DFT results

When an N vacancy with added S near the Al2O3/GaN(0001) interface (in the GaN, 1.5 Å away from interface 1 with Al2O3, gallium face (0001)) is calculated with HSE06 (remark: one site in one model; one charge is only metastable; its depth differs with its charge; this method missed its lab check), the ε(+1/-1) − E_VBM, GaN is 4.06 eV.

We ran HSE06 on an N vacancy near the heterointerface of Al0.5Ga0.5N grown pseudomorphically on GaN(0001) (in GaN, 1.6 Å from interface 1 (GaN (0001), Ga face, against Al0.5Ga0.5N), 4 Ga neighbours) (remark: one site in one model; a metastable level; this method missed its lab check) and found that its ε(+3/+2) − E_VBM, GaN is 0.48 eV, its CTL (+3/+2) depth below the GaN CBM is 2.73 eV, its ε(+3/+2) − E_VBM, Al0.5Ga0.5N is 0.87 eV, its CTL (+3/+2) depth below the Al0.5Ga0.5N CBM is 3.28 eV, its ε(+2/+1) − E_VBM, GaN is 0.40 eV and its CTL (+2/+1) depth below the GaN CBM is 2.81 eV.

We ran HISS on a V_O–Cl pair near the SiO2/GaN heterointerface on the polar faces (Ga-face (0001) GaN/a-SiO2 interface 1, 0.7 Å into the SiO2) (remark: one site in one model; a metastable level in HSE06; includes a wider rearrangement of the stack; the same calculation in HSE06 missed its lab check) and found that its ε(0/-1) − E_VBM, GaN is 2.99 eV.